Task: estimate the PET-MAD-S 1.6 (machine-learned potential) result for ScAuZn (P-62m).
Answer: G_VRH 41.03 GPa, Young's modulus (Voigt–Reuss–Hill average) 108.3 GPa, elastic constant C11 163.1 GPa, elastic constant C12 75.20 GPa, elastic constant C13 83.17 GPa and elastic constant C33 110.5 GPa

Q: What does rev-vdW-DF2 give for Sr2YAsO6 (R-3)?
A: The calculated widest band gap in the vicinity of the Fermi level is 3.748 eV and the calculated ε(lowest unoccupied) − ε(highest occupied) is 3.748 eV.

Task: estimate the LDA result for the point defect Ga_Mg^{×} (site 2 of 7) in Mg14GaSn (Amm2) (32-atom cell, μ_i = μ_i(pure element)) (remark: doubtful: it includes the strain energy of another functional's geometry).
Answer: defect formation energy 0.01 eV

Q: What does HSE06 give for the (001) surface of Nb2VAu2 (I4/mmm) (15.2 Å film)?
A: The density of states within about 0.2 eV of the Fermi energy is 0.594 states/eV per atom.

Task: estimate the PBEsol result for the (010) surface of Cr3C (Pnma) (6.6 Å film).
Answer: work function φ 4.16 eV

Task: estimate the HSE06 result for the (11-20) face of Nb3TiC2Ge2 (P3m1) (4.7-Å-thick slab).
Answer: calculated bandgap energy 0.00 eV

Q: What does r2SCAN give for the point defect Hf_Y in Y2PdGa (Fm-3m) (substituted fraction x = 1/16)?
A: The cell parameter a is 7.074 Å, the mean distance between the dopant and its 8 nearest neighbours is 2.807 Å and the relative change in volume per atom is -0.592 %.

Task: estimate the MACE-MPA-0 (machine-learned potential) result for Cl substituting for S (site 6 of 7) in TiMo3S7Se (Pm) (1 in 28) (remark: doubtful: it includes the strain energy of another functional's geometry).
Answer: substitution energy E_sub -0.67 eV

Task: estimate the PBEsol result for the (110) surface of RuPtP (F-43m) (7.8 Å film).
Answer: surface energy per unit area 1.96 J/m^2

Task: estimate the SCAN result for the point defect Pb_Ir in rutile-type IrO2 (substituted fraction x = 1/8) (remark: doubtful: it includes the strain energy of another functional's geometry).
Answer: substitution energy E_sub 0.83 eV

Q: What does r²SCAN+rVV10 give for the point defect Sr_i^{×} in SrNi4SbAs2 (P4/mmm) (32-atom cell, μ_i = μ_i(pure element))?
A: The defect formation energy is 2.67 eV.

Q: What does HSE06 give for the point defect In_Sc in ScAgSe2 (P-3m1) (substituted fraction x = 1/9)?
A: The calculated widest band gap in the vicinity of the Fermi level is 1.093 eV and the calculated ε(lowest unoccupied) − ε(highest occupied) is 1.093 eV.

Task: estimate the HSE12s result for Pt2SnSb3 (Pm).
Answer: density of states within about 0.4 eV of the Fermi energy 0.230 states/eV per atom

Task: estimate the HSE06 result for the (100) surface of FrAuSe (Cmcm) (14.6 Å film).
Answer: IP 4.54 eV

Q: What does r2SCAN give for the (10-10) face of LaNi2Ga (P63/mmc) (14.4-Å-thick slab)?
A: The average nearest-neighbor distance is 2.494 Å, the film thickness measured between the outermost atomic centers is 13.01 Å and the shortest interatomic distance is 2.357 Å.

Task: estimate the N12 result for the (001) face of Pd2InSb (P21/c) (15.4-Å-thick slab).
Answer: density of states within about 0.2 eV of the Fermi energy 0.385 states/eV per atom